First-principles data

With PBEsol ΔSCF on r2SCAN+rVV10 geometries, we obtain for a C atom (bonded to 3 H and Al; one of 3 alike) of intact adsorbed AlMe3 on amorphous Si3N4 with 4.3 NH2 and 4.3 NH per nm² (coverage 0.86 per nm²) (remark: not checked against measurements; one small patch, and a learned potential made the glass; the surface is metastable, as it has a lower form) a core-level C 1s binding-energy shift (relative to C bonded to 3 H and Al in gaseous AlMe3) of -2.47 eV. Calculations on a C atom (in C6H18N3Zr; bonded to 3 H and N; one of 6 alike) of the adsorbed product of the step Si-H* + Zr(NMe2)4 → Si-Zr(NMe2)3* + HNMe2 on (100)-oriented Si0.5Ge0.5 in the 2×1 dimer reconstruction with one chemisorbed H at every dimer atom (at a coverage of 0.82/nm²) with r2SCAN ΔSCF on r2SCAN+rVV10 geometries (remark: not checked against measurements; one random arrangement of the alloy; the product may have lower forms) yield a core-level C 1s binding-energy shift (relative to C bonded to 3 H and N in gaseous Zr(NMe2)4) of -0.09 eV, an initial-state part of the C 1s shift (relative to C bonded to 3 H and N in gaseous Zr(NMe2)4) of 0.93 eV and a final-state (screening) part of the C 1s shift (relative to C bonded to 3 H and N in gaseous Zr(NMe2)4) of -1.02 eV. Calculations on a C atom (bonded to 3 H and N, and to Ru of the surface; one of 4 alike) of intact adsorbed Ta(NMe2)5 on bare RuAl(110) (coverage 1.00 per nm²) with RPBE ΔSCF on r2SCAN+rVV10 geometries (remark: not checked against measurements; at best metastable, as a reacted form is lower) yield a core-level C 1s binding-energy shift (relative to C bonded to 3 H and N in gaseous Ta(NMe2)5, after adding the adsorbate-free surface's work function) of -0.85 eV. With PBEsol ΔSCF on r2SCAN+rVV10 geometries, we obtain for a C atom (bonded to N and 2 C; C-N 1.36 Å, C-C 1.40 to 1.41 Å) of intact adsorbed benzotriazole on Ir(111)-(2×2) with 0.25 ML of O in fcc sites (at a coverage of 0.98/nm²) (remark: not checked against measurements) a core-level C 1s binding-energy shift (relative to C bonded to N and 2 C in gaseous benzotriazole, 1.38, 1.40 and 1.41 Å from its heavy neighbours, after adding the adsorbate-free surface's work function) of -0.17 eV. With PBEsol ΔSCF on r2SCAN+rVV10 geometries, we obtain for a C atom (bonded to H and 2 C; one of 3 alike) of intact adsorbed pyridine on hydroxylated monoclinic ZrO2(-111), with 4.5 bridging OH per nm² (coverage 0.75 per nm²) (remark: not checked against measurements) a core-level C 1s binding-energy shift (relative to C bonded to H and 2 C in gaseous pyridine, 1.39 and 1.39 Å from its heavy neighbours) of -0.41 eV. With r2SCAN ΔSCF, we obtain for C on O's site next to C on O's site in alpha-Al2O3 (R-3c) (charge -2, atom: C with 4 Al at 1.86 to 2.20 Å and 1 C at 1.90 Å, part of the defect) (remark: such values missed their lab check; less sure, as charge may have moved towards the hole) a core-level C 1s binding-energy shift (relative to C on Al's site at charge +1) of -12.27 eV and a final-state (screening) part of the C 1s shift (relative to C on Al's site at charge +1) of -0.89 eV. Calculations on a C atom (bonded to O and Mo, and to O of the surface) of intact adsorbed Mo(CO)6 on hydroxylated monoclinic HfO2(-111), with 2.3 terminal OH and 2.3 bridging OH per nm² (coverage 0.76 per nm²) with r2SCAN ΔSCF on r2SCAN+rVV10 geometries (remark: not checked against measurements; a bond of the surface opens; less sure, as electrons probably drifted into a level that the hole pulls down) yield a core-level C 1s binding-energy shift (relative to C bonded to O and Mo in gaseous hexacarbonylmolybdenum) of -1.23 eV and a final-state (screening) part of the C 1s shift (relative to C bonded to O and Mo in gaseous hexacarbonylmolybdenum) of -1.34 eV. With PBEsol ΔSCF on r2SCAN+rVV10 geometries, we obtain for a C atom (in C2H5; bonded to 2 H and C, and to 3 Mo of the surface) of reacted EtI (split into C2H5 (on Mo) and I (on Mo)) on bare (110)-oriented molybdenum surface (at a coverage of 0.89/nm²) (remark: not checked against measurements; other products may be lower) a core-level C 1s binding-energy shift (relative to C bonded to 2 H, C and I in gaseous EtI, after adding the adsorbate-free surface's work function) of -2.12 eV. With PBEsol ΔSCF on r2SCAN+rVV10 geometries, we obtain for a C atom (in C5H9N2, which has no bond to the surface; bonded to H and 2 N) of reacted 1,3-dimethylimidazol-2-ylidene (turned into C5H9N2 (with H from the slab, with no bond to the surface)) on TiN(111) with a mixed O/OH termination (O:OH = 2:1) filling all sites of the next N layer (at a coverage of 1.08/nm²) (remark: not checked against measurements; an idealized termination; other products may be lower; a charge-transfer final state, so the main line may lie higher) a core-level C 1s binding-energy shift (relative to C bonded to 2 N in gaseous IMe, after adding the adsorbate-free surface's work function) of 0.32 eV. Calculations on a C atom (bonded to 3 H and In; one of 3 alike) of intact adsorbed InMe3 on α-quartz SiO2(0001) surface at a geminal hydroxyl coverage of 9.7 nm⁻² (at a coverage of 0.70/nm²) with PBEsol ΔSCF on r2SCAN+rVV10 geometries (remark: not checked against measurements) yield a core-level C 1s binding-energy shift (relative to C bonded to 3 H and In in gaseous InMe3) of -0.78 eV. Calculations on a C atom (bonded to 4 Si at 1.82 to 2.01 Å; 1.8 Å from the defect's centre; 1.2 Å into the 4H-SiC from the interface at the Si face (0001) of 4H-SiC) at a Si dangling bond (backed by three C) (charge +1; 1.1 Å into the 4H-SiC from the interface at the Si face (0001) of 4H-SiC) in a stack of nitrided SiO2 on the polar faces of 4H-SiC with PBEsol ΔSCF on HSE06 geometries (remark: atoms' shifts narrowly missed their lab check; one small model of the interface) yield a core-level C 1s binding-energy shift (relative to the same atom without the defect) of 0.92 eV, an initial-state part of the C 1s shift (relative to the same atom without the defect) of 1.05 eV and a final-state (screening) part of the C 1s shift (relative to the same atom without the defect) of -0.13 eV. With r2SCAN ΔSCF on r2SCAN+rVV10 geometries, we obtain for a C atom (in C2H3O; bonded to O and C, and to 3 Ta of the surface) of reacted acetic acid (split into C2H3O (on Ta) and OH (on Ta)) on bare (110)-oriented tantalum surface (at a coverage of 0.81/nm²) (remark: not checked against measurements; other products may be lower) a core-level C 1s binding-energy shift (relative to C bonded to 2 O and C in gaseous AcOH, after adding the adsorbate-free surface's work function) of -5.74 eV, an initial-state part of the C 1s shift (relative to C bonded to 2 O and C in gaseous AcOH, after adding the adsorbate-free surface's work function) of -0.98 eV and a final-state (screening) part of the C 1s shift (relative to C bonded to 2 O and C in gaseous AcOH, after adding the adsorbate-free surface's work function) of -4.76 eV. With PBEsol ΔSCF on r2SCAN+rVV10 geometries, we obtain for a C atom (bonded to 3 H and S) of intact adsorbed MeSO3H on Ru(0001) with a quarter monolayer of atomic oxygen adsorbed at hcp hollows in a (2×2) arrangement (at a coverage of 0.99/nm²) (remark: not checked against measurements; at best metastable, as a reacted form is lower) a core-level C 1s binding-energy shift (relative to C bonded to 3 H and S in gaseous MeSO3H, after adding the adsorbate-free surface's work function) of -1.52 eV. With r2SCAN ΔSCF, we obtain for the tin-oxygen pair (Sn_C–O_C) in C (carbon) (Fd-3m) (charge 0, atom: C with 3 C at 1.49 to 1.56 Å and 1 Sn at 2.24 Å, 2.2 Å from the defect) (remark: such values missed their lab check) a core-level C 1s binding-energy shift (relative to the perfect crystal) of -2.41 eV, an initial-state part of the C 1s shift (relative to the perfect crystal) of -2.05 eV and a final-state (screening) part of the C 1s shift (relative to the perfect crystal) of -0.36 eV. With PBEsol ΔSCF on r2SCAN+rVV10 geometries, we obtain for a C atom (in C2H6Ga; bonded to 3 H and Ga; one of 2 alike) of reacted GaMe3 (split into C2H6Ga (on Si) and CH3 (on Si)) on Si(100)-(2×1):H with H–Si–Si–H dimers (at a coverage of 0.85/nm²) (remark: not checked against measurements; other products may be lower) a core-level C 1s binding-energy shift (relative to C bonded to 3 H and Ga in gaseous GaMe3) of -1.04 eV. With HSE06 ΔSCF on r2SCAN+rVV10 geometries, we obtain for a C atom (in CH3; bonded to 3 H, and to Al of the surface) of reacted SiMe4 (split into C3H9Si (on Al and N) and CH3 (on Al)) on bare, unpassivated (10-10) AlN (at a coverage of 1.08/nm²) (remark: not checked against measurements; other products may be lower) a core-level C 1s binding-energy shift (relative to C bonded to 3 H and Si in gaseous SiMe4) of -1.94 eV.